## Au4In7Bi in P-43m, Au_i× center, 24-atom cell, chemical potentials of the pure elements
DFT-HSE06 results
remark: doubtful: it includes the strain energy of another functional's geometry
defect formation enthalpy ΔHf: 0.9 eV